Calculated properties

r2SCAN run on ZrTi2NiPd3As4 in Pm finished: EFG V_zz (Zr) = -2.77 ×10²¹ V/m², zirconium electric field gradient (EFG) asymmetry parameter = 0.04, abs(C_Q) for Zr = 11.8 MHz, highest ν_NQR(Zr) = 3.53 MHz, EFG V_zz (Ni) = 0.89 ×10²¹ V/m², nickel electric field gradient (EFG) asymmetry parameter = 0.17
r2SCAN run on AcAuSbH in P3m1, trigonal finished: EFG V_zz (H) = 0.36 ×10²¹ V/m², hydrogen electric field gradient (EFG) asymmetry parameter = 0.00, abs(C_Q) for H = 0.025 MHz, highest ν_NQR(H) = 0.019 MHz
r2SCAN run on Pt3Ga in I4/mcm, tetragonal finished: EFG V_zz (Ga) = -3.93 ×10²¹ V/m², gallium electric field gradient (EFG) asymmetry parameter = 0.00, abs(C_Q) for Ga = 16.2 MHz, highest ν_NQR(Ga) = 8.12 MHz
r2SCAN run on Sc3VO in P4/mmm, tetragonal finished: EFG V_zz (V) = 4.27 ×10²¹ V/m², vanadium electric field gradient (EFG) asymmetry parameter = 0.00, abs(C_Q) for V = 5.37 MHz, highest ν_NQR(V) = 1.15 MHz, EFG V_zz (O) = -2.73 ×10²¹ V/m², oxygen electric field gradient (EFG) asymmetry parameter = 0.00
r2SCAN+rVV10 run on C16H14N4OS in P-1, triclinic finished: EFG V_zz (O) = -14.2 ×10²¹ V/m², oxygen electric field gradient (EFG) asymmetry parameter = 0.10, abs(C_Q) for O = 8.78 MHz, highest ν_NQR(O) = 2.63 MHz, EFG V_zz (S) = -21.9 ×10²¹ V/m², sulfur electric field gradient (EFG) asymmetry parameter = 0.94
r2SCAN run on LiYbSb in Pnma, orthorhombic finished: EFG V_zz (Li) = 0.03 ×10²¹ V/m², EFG V_zz (Sb) = 5.07 ×10²¹ V/m², antimony electric field gradient (EFG) asymmetry parameter = 0.41, abs(C_Q) for Sb = 66.6 MHz, highest ν_NQR(Sb) = 19.4 MHz
r2SCAN+rVV10 run on Ca6Sb3P in P21/c finished: EFG V_zz (P) = 1.70 ×10²¹ V/m², phosphorus electric field gradient (EFG) asymmetry parameter = 0.98
r2SCAN+rVV10 run on KCdAuS2 in P2/c finished: EFG V_zz (K) = 1.03 ×10²¹ V/m², potassium electric field gradient (EFG) asymmetry parameter = 0.15, abs(C_Q) for K = 1.50 MHz, highest ν_NQR(K) = 0.753 MHz, EFG V_zz (Cd) = 9.45 ×10²¹ V/m², cadmium electric field gradient (EFG) asymmetry parameter = 0.17
r2SCAN run on Sc2ZrAs in Cmcm, orthorhombic finished: EFG V_zz (Zr) = -8.27 ×10²¹ V/m², zirconium electric field gradient (EFG) asymmetry parameter = 0.31, abs(C_Q) for Zr = 35.2 MHz, highest ν_NQR(Zr) = 10.4 MHz, EFG V_zz (As) = -3.66 ×10²¹ V/m², arsenic electric field gradient (EFG) asymmetry parameter = 0.00
r2SCAN run on Ni2AlSi in P4/mmm finished: EFG V_zz (Ni) = -0.80 ×10²¹ V/m², nickel electric field gradient (EFG) asymmetry parameter = 0.00, abs(C_Q) for Ni = 3.12 MHz, highest ν_NQR(Ni) = 1.56 MHz, EFG V_zz (Al) = 0.27 ×10²¹ V/m², aluminum electric field gradient (EFG) asymmetry parameter = 0.00
r2SCAN run on Sc2ZrF11 in Ibam, orthorhombic finished: EFG V_zz (Sc) = -2.97 ×10²¹ V/m², scandium electric field gradient (EFG) asymmetry parameter = 0.77, abs(C_Q) for Sc = 15.8 MHz, highest ν_NQR(Sc) = 3.18 MHz, EFG V_zz (Zr) = 6.73 ×10²¹ V/m², zirconium electric field gradient (EFG) asymmetry parameter = 0.46
r2SCAN run on NaTl2AgF6 in R3, rhombohedral finished: EFG V_zz (Na) = 0.21 ×10²¹ V/m², sodium electric field gradient (EFG) asymmetry parameter = 0.01, abs(C_Q) for Na = 0.524 MHz, highest ν_NQR(Na) = 0.262 MHz, EFG V_zz (Ag) = 5.26 ×10²¹ V/m², silver electric field gradient (EFG) asymmetry parameter = 0.00
r2SCAN+rVV10 run on TlBaPSe4 in P21/m, monoclinic finished: EFG V_zz (Tl) = -3.46 ×10²¹ V/m², thallium electric field gradient (EFG) asymmetry parameter = 0.82, EFG V_zz (Ba) = -6.04 ×10²¹ V/m², barium electric field gradient (EFG) asymmetry parameter = 0.05, abs(C_Q) for Ba = 34.5 MHz, highest ν_NQR(Ba) = 17.2 MHz
r2SCAN+rVV10 run on C13H6HgN4OS2 in C2/c, monoclinic finished: EFG V_zz (O) = -17.9 ×10²¹ V/m², oxygen electric field gradient (EFG) asymmetry parameter = 0.40, abs(C_Q) for O = 11.1 MHz, highest ν_NQR(O) = 3.22 MHz, EFG V_zz (S) = 19.5 ×10²¹ V/m², sulfur electric field gradient (EFG) asymmetry parameter = 0.98
r2SCAN run on Mg3MnPd4 in P4/mmm, tetragonal finished: EFG V_zz (Mn) = -1.66 ×10²¹ V/m², manganese electric field gradient (EFG) asymmetry parameter = 0.15, abs(C_Q) for Mn = 13.2 MHz, highest ν_NQR(Mn) = 3.95 MHz, EFG V_zz (Pd) = 3.57 ×10²¹ V/m², palladium electric field gradient (EFG) asymmetry parameter = 0.59
r2SCAN run on CoNi3P2 in Ibam, orthorhombic finished: EFG V_zz (Co) = 0.35 ×10²¹ V/m², cobalt electric field gradient (EFG) asymmetry parameter = 0.12, abs(C_Q) for Co = 3.54 MHz, highest ν_NQR(Co) = 0.757 MHz, EFG V_zz (P) = -4.05 ×10²¹ V/m², phosphorus electric field gradient (EFG) asymmetry parameter = 0.12